Calculated properties

r2SCAN gives an O atom (bonded to 3 Ga and 1 Zn; to 2 Ga and 1 Zn without the defect; 2.48 Å from the defect) at an O vacancy holding two H (charge 0; as two H on metals; the missing O was bonded to 1 In, 1 Ga and 2 Zn; nearest metals In at 1.9 Å, Ga at 2.0 Å, Zn at 2.1 Å, Zn at 2.2 Å and Zn at 3.6 Å) in amorphous multicomponent oxide with In, Ga and Zn cations in a mole ratio of 2:1:1 (remark: such values missed their lab check; a learned potential made the glass) a quadrupole coupling C_Q of ¹⁷O of 3.81 MHz and a field-gradient asymmetry η of 0.55. r²SCAN+rVV10 gives SiH(NMe2)3 adsorbed on α-quartz SiO2(0001) with 9.7 geminal silanols per nm² (coverage 0.70 per nm², intact) a net Bader charge on the adsorbate of 0.10 e and a vacuum level shift on adsorption of -0.51 eV. HSE06//r²SCAN+rVV10 predicts that the reaction NH2(surface) + 1/2 Br2(g) → Br(surface) + 1/2 N2(g) + H2(g) on NH2/NH-terminated β-Si3N4(0001) (6.0/6.0 per nm²) after swapping 0.7 NH2 per nm² for Br (in-plane supercell area: 1.50 nm2) (remark: not checked against measurements) has a mean reaction energy (from zero up to this coverage) of 0.20 eV. r²SCAN+rVV10 gives the reaction O-H* + Zr(NMe2)4 → O-Zr(NMe2)3* + HNMe2 (Zr(NMe2)4 = tetrakis(dimethylamido)zirconium) at a full inhibitor layer of acetic acid (bound by AcOH + OH* → C2H3O2* + H2O; 4.5 per nm²), less one molecule per cell, on hydroxylated m-ZrO2(-111), bridging OH coverage 4.5 nm⁻² (1.33 nm² periodic slab model) (remark: an unconfirmed saddle) a reacting H-N distance at the transition state of 1.38 Å, a reacting Zr-O distance at the transition state of 3.76 Å, a reacting O-H distance at the transition state of 1.12 Å and a reacting Zr-N distance at the transition state of 2.16 Å. optB88-vdW//rev-vdW-DF2 predicts that CNH2 on Hf/N-terminated HfN(100) (remark: the same calculation in rev-vdW-DF2 missed its lab check; the program warned about an electronic state) has a formation energy (against CH4(g), NH3(g) and H2(g)) of 2.29 eV. PBE0-D3(BJ)/SMD//B3LYP-D4 predicts that HF-assisted hydrolysis of the Si–O bond in the SiO2 cluster model Si(OH)3-OSiH3 in aqueous solution (3 extra explicit H2O, [etchant] = 1 M, associative pathway) (remark: this method missed its lab check; in ωB97M-V/SMD it lies below a neighboring minimum, so is no barrier from that side) has a Gibbs energy of the second transition state relative to the separated reactants (H transfer, 25 °C) of 76.4 kJ/mol, a Gibbs energy of the third transition state relative to the separated reactants (H transfer, 25 °C) of 80.2 kJ/mol and a Gibbs energy of the fourth transition state relative to the separated reactants (Si-O breaks, 25 °C) of 82.1 kJ/mol. r2SCAN predicts that an In atom (bonded to 5 O; 2.81 Å from the defect) at an O vacancy holding one H (charge +1; as H on metal; the missing O was bonded to 2 In and 1 Ga; nearest metals In at 2.0 Å, In at 2.1 Å, Ga at 3.0 Å, In at 3.3 Å and Zn at 3.3 Å) in amorphous multicomponent oxide with In, Ga and Zn cations in a mole ratio of 1:2:1 (remark: such values missed their lab check, which had only other elements; a learned potential made the glass) has a quadrupole coupling C_Q of ¹¹⁵In of 298 MHz and a field-gradient asymmetry η of 0.48. r²SCAN+rVV10 gives BuNH2 adsorbed on TiN(111), with a full layer of O in the places of the next N (coverage 1.08 per nm², intact) (remark: an idealized termination; a bond of the surface opens) a shortest bond from adsorbate N to surface Ti of 2.13 Å and a largest change in C-N bond length on adsorption of 0.045 Å.